{"formula": "am-ZrSiO4", "xc": "r2SCAN on r2SCAN+rVV10 cells", "remark": "a learned potential made the glass", "static dielectric constant": 10.43, "electronic dielectric constant": 3.29}